First-principles data

Crystal & Space group & System & Functional & Remark & Bond distance r_Pd–Si (bond with the largest elongation, ε$_{tensile}$ = 50%) [Å] & Bond distance r_Pd–Si (bond with the largest elongation, ε$_{tensile}$ = 52.5%) [Å] & Bond distance r_Pd–Si (bond with the largest elongation, ε$_{tensile}$ = 55%) [Å] \\
\hline
Pd2Si & P-62m & Fe2P-type structure, in tension along [10-10], other stresses relaxed & r²SCAN & past the first instability in r2SCAN & 4.232 & 4.381 & 4.526 \\